First-principles data

The reaction O-H* + Ta(NMe2)5 → O-Ta(NMe2)4* + HNMe2 (Ta(NMe2)5 = pentakis(dimethylamido)tantalum) at a full inhibitor layer of bis(dimethylamino)dimethylsilane (bound by SiMe2(NMe2)2 + H* → SiC4H12N* + C2H7N; 2.1 per nm²) on amorphous SiO2 with 4.1×10¹⁴ OH/cm² (in-plane cell area 1.45 nm², pressure of the gas 10 Pa) was studied in transition-state theory on optB88-vdW//r²SCAN+rVV10 (remark: not checked against measurements; an unconfirmed saddle; one patch of a glass that a learned potential made; the slab has a lower form; with estimated vibrations), where its log10 of the net rate per site in s⁻¹, ignoring competing reactions (150 °C) equals -9.5, its log10 of the net rate per site in s⁻¹, ignoring competing reactions (250 °C) equals -8.8 and its log10 of the net rate per site in s⁻¹, ignoring competing reactions (350 °C) equals -8.3.